Task: estimate the ωB97M-V result for the gas-phase reaction Se(OtBu)2 + NH3 → Se(NH2)(OtBu) + tBuOH.
Answer: magnitude of the imaginary frequency at the transition state 226 cm⁻¹, R$_{TS}$(N-H) for bond breaking 1.525 Å, R$_{TS}$(Se-O) for bond breaking 2.053 Å, forming O-H bond length in the transition state 1.042 Å and forming Se-N bond length in the transition state 2.093 Å

Q: What does DFT (r2SCAN) give for interstitial oxygen in amorphous indium zinc oxide (In:Zn = 1:2) (at a site where it rests at charge 0 as a peroxide ion, with O bonded to Zn at 1.97 Å, Zn at 2.08 Å, and O bonded to In at 2.13 Å, In at 2.23 Å, Zn at 2.42 Å) (remark: a learned potential made the glass; not checked against measurements, and a related check on crystals missed; a single hole may be bound too weakly; one site in one model)?
A: The effective electron–electron correlation energy U is -0.01 eV.

Task: estimate the HSE06 on r2SCAN geometries result for a Zn atom (with a share of the trapped electrons; neighbours O at 1.94, 1.94 and 2.03 Å; nearest metal In at 2.68 Å; 1.68 Å from the defect) at an O vacancy (charge 0; the missing O was bonded to 1 In and 4 Zn; nearest metals Zn at 1.7 Å, Zn at 1.7 Å, In at 2.3 Å, Zn at 2.3 Å and Zn at 2.4 Å) in amorphous indium zinc oxide with an atomic In:Zn ratio of 1:5 (remark: such values missed their lab check; a learned potential made the glass; it may ionize in a larger cell; the sign means little, as η is near 1).
Answer: ⁶⁷Zn quadrupolar coupling constant C_Q -17.1 MHz and electric field gradient asymmetry parameter 0.99

Q: What does DFT (r2SCAN) give for a Ga atom (bonded to 5 O; 2.96 Å from the defect) at an O vacancy holding one H (charge -1; as H on metal; the missing O was bonded to 2 In and 2 Ga; nearest metals Ga at 1.8 Å, Ga at 2.2 Å, In at 2.3 Å, In at 2.3 Å and Ga at 3.4 Å) in amorphous In-Ga-Zn oxide (In:Ga:Zn = 4:1:1) (remark: such values missed their lab check; a learned potential made the glass; the structure isn't a minimum in HSE06; it may ionize in a larger cell; metals trap two of the electrons, and in HSE06 such forms are almost never as stable as charge +1)?
A: The C_Q (e²qQ/h) of ⁷¹Ga is 23.8 MHz and the electric field gradient asymmetry parameter is 0.32.

Task: estimate the r2SCAN + Boltzmann transport with a constant mean free path result for SrPtSi (space group P213) (r2SCAN structure) (remark: not checked against measurements).
Answer: orbital magnetoresistance with the field perpendicular to the current (three-axis average, field × mean free path = 100 T nm) 1.0 %, orbital magnetoresistance with the field perpendicular to the current (three-axis average, field × mean free path = 1000 T nm) 44 %, longitudinal orbital magnetoresistance Δρ/ρ at Bℓ = 100 T nm, averaged over three axes 0.51 % and longitudinal orbital magnetoresistance Δρ/ρ at Bℓ = 1000 T nm, averaged over three axes 11 %

Q: What does DFT (PBEsol) give for wurtzite AlN:Sc with 25% cation substitution and Sc columns running along the c axis (unstrained Al$_{36}$Sc$_{12}$N$_{48}$ supercell) (remark: the same calculation in HSE06 missed its lab check)?
A: The computed energy band gap (counting any defect levels) is 3.39 eV.

Task: estimate the DD-r2SCAN result for In on As's site in CuAu-I ordered InGaAs2 (space group P-4m2) (net spin 1 μB at charge +1 and 0 μB at charge 0) (remark: such values missed their lab check).
Answer: classical (Franck-Condon) emission energy for radiative electron capture at charge +1 0.22 eV, vertical optical transition energy for electron ionization at q = 0 0.61 eV and optical ionization energy (vertical) for hole detrapping from charge +1 0.43 eV

Task: estimate the hybrid DFT (HSE06) result for the Ag$_{i}$ defect in beta-Si$_{3}$N$_{4}$ (spin state with total moment 0 μB for defect charge +1 and 1 μB for defect charge 0) (remark: such values missed their lab check).
Answer: relaxation energy in charge state +1, from the equilibrium geometry of charge state 0 0.87 eV, Huang-Rhys parameter for charge state +1, from the relaxed geometry of charge state 0 12, accepting-mode phonon energy ħΩ for charge state +1, along the +1/0 configuration coordinate 63 meV, relaxation energy in charge state 0, from the equilibrium geometry of charge state +1 0.82 eV, Huang-Rhys parameter for charge state 0, from the relaxed geometry of charge state +1 12 and accepting-mode phonon energy ħΩ for charge state 0, along the +1/0 configuration coordinate 60 meV